According to r2SCAN ΔSCF, the metal atom (of those within 4 Å) whose 1s level changes most at interstitial H (charge +1) in amorphous InGaZnO4 cooled from the melt at 3 K/ps (remark: not checked against measurements; a learned potential made the glass; without the cell's charged background, about 0.2 eV higher per unit of positive charge; some sites include a lasting rearrangement of the glass) has a mean shift in In 3d core-electron binding energy (ΔCEBE) across the 7 sites whose first coordination shell is 5 O, measured from the In average in the defect-free film of 0.39 eV and a mean shift in In 3d core-electron binding energy (ΔCEBE) across the 8 sites whose first coordination shell is 6 O, measured from the In average in the defect-free film of 0.09 eV. According to HSE06 ΔSCF on r2SCAN geometries, an In atom (neighbours O at 2.13, 2.16, 2.22, 2.24, 2.29 and 2.32 Å; nearest metal Zn at 3.01 Å) in amorphous In-Zn oxide (In:Zn = 1:3) (defect-free, quenched sample 3) (remark: not checked against measurements; a learned potential made the glass) has an EB(In 3d) − ⟨EB(In 3d, defect-free film)⟩ of 0.05 eV. At the r2SCAN ΔSCF level, an In atom (neighbours O at 2.17, 2.20, 2.24, 2.26, 2.27 and 2.33 Å; nearest metal Ga at 2.94 Å; 1.98 Å from the defect) at an O vacancy (charge +2; the missing O was bonded to 4 In; nearest metals In at 2.0 Å, In at 2.2 Å, In at 2.3 Å, In at 3.0 Å and Ga at 3.2 Å) in amorphous In-Ga oxide (In:Ga = 3:1) (remark: not checked against measurements; a learned potential made the glass; without the cell's charged background, about 0.2 eV higher per unit of positive charge) shows an EB(In 3d) − ⟨EB(In 3d, defect-free film)⟩ of 0.74 eV. At the r2SCAN ΔSCF level, a metal with a share of the trapped electrons at an O vacancy holding one H (charge -1; with two electrons trapped on metals) in a-In–Ga–Zn–O with cation ratio In:Ga:Zn = 2:1:2 (remark: not checked against measurements; a learned potential made the glass; without the cell's charged background, about 0.2 eV higher per unit of positive charge; some sites may ionize in a larger cell; some sites aren't minima in HSE06; some sites include a lasting rearrangement of the glass; most sites are probably less stable than at charge +1) shows an In 3d ⟨ΔEb⟩ over 10 In sites (zero at the mean In binding energy of the film without defects) of -0.32 eV, a lowest In 3d binding energy shift among 10 In sites with respect to the In average in the defect-free film of -0.69 eV and an Eb(In 3d, highest of 10 In sites) − Eb(In 3d, defect-free film mean) of -0.03 eV. At the HSE06 ΔSCF on r2SCAN geometries level, an In atom (with a share of the trapped electrons; neighbours O at 2.16, 2.24 and 2.33 Å; nearest metal Zn at 2.65 Å; 4.11 Å from the defect) at an O vacancy holding one H (charge -1; as H on metal; the missing O was bonded to 1 Ga and 3 Zn; nearest metals Ga at 1.7 Å, Zn at 2.0 Å, Zn at 2.5 Å, Zn at 2.6 Å and Zn at 3.3 Å) in a-In–Ga–Zn–O with cation ratio In:Ga:Zn = 1:1:4 (remark: not checked against measurements; a learned potential made the glass; it may ionize in a larger cell; metals trap two of the electrons, and in HSE06 such forms are almost never as stable as charge +1; includes a lasting rearrangement of the glass; without the cell's charged background, about 0.2 eV higher per unit of positive charge) shows an EB(In 3d) − ⟨EB(In 3d, defect-free film)⟩ of -0.37 eV. At the r2SCAN ΔSCF level, an In atom (neighbours O at 2.03, 2.04 and 2.09 Å; H at 1.75 Å; nearest metal Zn at 3.21 Å; 1.75 Å from the defect) at interstitial H (charge -1; as H on metal; nearest metals In at 1.7 Å, In at 2.1 Å, Zn at 2.5 Å, In at 3.2 Å and In at 3.4 Å) in a-In–Ga–Zn–O with cation ratio In:Ga:Zn = 2:1:1 (remark: not checked against measurements; a learned potential made the glass; usually not the lowest form at this charge; includes a lasting rearrangement of the glass; without the cell's charged background, about 0.2 eV higher per unit of positive charge) shows an EB(In 3d) − ⟨EB(In 3d, defect-free film)⟩ of 0.14 eV. According to PBEsol ΔSCF on HSE06 geometries, an In atom (bonded to 4 O at 2.14 to 2.29 Å and 1 Zn at 2.60 Å; 2.2 Å from the defect's centre; 4.6 Å into the amorphous In3GaZn2O8 from the interface) at an O vacancy (charge 0; 2.8 Å into the amorphous In3GaZn2O8 from the interface) in a stack of amorphous Al2O3 on amorphous In3GaZn2O8 (remark: atoms' shifts narrowly missed their lab check; one small model of the interface; includes a wider rearrangement of the stack) has an In 3d chemical shift relative to the same atom in the absence of the defect of -0.68 eV, an In 3d ΔBE, initial-state part (with defect minus without, same atom) of -0.25 eV and a final-state relaxation contribution to the In 3d BE shift vs. the same atom with no defect of -0.43 eV. At the LAK ΔSCF on r2SCAN geometries level, an In atom (neighbours O at 2.14, 2.17, 2.17, 2.21, 2.28 and 2.45 Å; nearest metal Zn at 3.16 Å) in a-In–Ga–Zn–O with cation ratio In:Ga:Zn = 3:1:2 (defect-free quenched configuration #2) (remark: not checked against measurements; a learned potential made the glass) shows an EB(In 3d) − ⟨EB(In 3d, defect-free film)⟩ of 0.19 eV. At the r2SCAN ΔSCF level, an In atom (with a share of the trapped electrons; neighbours O at 2.16, 2.17, 2.35 and 2.48 Å; nearest metal Zn at 2.57 Å; 2.58 Å from the defect) at interstitial H (charge -1; as a hydroxyl; nearest metals In at 2.6 Å, Ga at 2.6 Å, Ga at 2.8 Å, In at 2.8 Å and In at 3.1 Å) in amorphous In-Ga-Zn oxide (In:Ga:Zn = 10:1:1) (remark: not checked against measurements; a learned potential made the glass; it may ionize in a larger cell; metals trap two of the electrons, and in HSE06 such forms are almost never as stable as charge +1; includes a lasting rearrangement of the glass; without the cell's charged background, about 0.2 eV higher per unit of positive charge) shows an EB(In 3d) − ⟨EB(In 3d, defect-free film)⟩ of -0.08 eV. According to HSE06 ΔSCF on r2SCAN geometries, an In atom (neighbours O at 2.07, 2.11, 2.12 and 2.13 Å; H at 1.89 Å; nearest metal In at 3.25 Å; 1.89 Å from the defect) at an O vacancy holding one H (charge +1; as H on metal; the missing O was bonded to 3 In and 1 Zn; nearest metals In at 2.1 Å, In at 2.3 Å, Zn at 2.4 Å, In at 2.7 Å and Zn at 3.1 Å) in a-In–Ga–Zn–O with cation ratio In:Ga:Zn = 4:2:3 (remark: not checked against measurements; a learned potential made the glass; without the cell's charged background, about 0.2 eV higher per unit of positive charge) has an EB(In 3d) − ⟨EB(In 3d, defect-free film)⟩ of -0.07 eV. At the HSE06 ΔSCF on r2SCAN geometries level, an In atom (with a share of the trapped electrons; neighbours O at 2.10, 2.17, 2.18, 2.23 and 2.38 Å; nearest metal Ga at 3.06 Å; 2.55 Å from the defect) at interstitial H (charge -1; as a hydroxyl; nearest metals Ga at 2.5 Å, In at 2.6 Å, Ga at 2.7 Å, In at 2.7 Å and In at 3.5 Å) in amorphous indium gallium oxide with an atomic In:Ga ratio of 1:2 (remark: not checked against measurements; a learned potential made the glass; metals trap two of the electrons, and in HSE06 such forms are almost never as stable as charge +1; includes a lasting rearrangement of the glass; without the cell's charged background, about 0.2 eV higher per unit of positive charge) shows an EB(In 3d) − ⟨EB(In 3d, defect-free film)⟩ of -0.38 eV. At the HSE06 ΔSCF on r2SCAN geometries level, an In atom (with a share of the trapped electrons; neighbours O at 2.19, 2.23, 2.35, 2.45 and 2.55 Å; nearest metal Zn at 2.72 Å; 2.04 Å from the defect) at an O vacancy (charge 0; the missing O was bonded to 1 In, 1 Ga and 1 Zn; nearest metals Zn at 1.7 Å, In at 2.0 Å, Ga at 2.6 Å, Zn at 3.2 Å and Ga at 3.6 Å) in a-In–Ga–Zn–O with cation ratio In:Ga:Zn = 1:3:2 (remark: not checked against measurements; a learned potential made the glass) shows an EB(In 3d) − ⟨EB(In 3d, defect-free film)⟩ of -0.69 eV.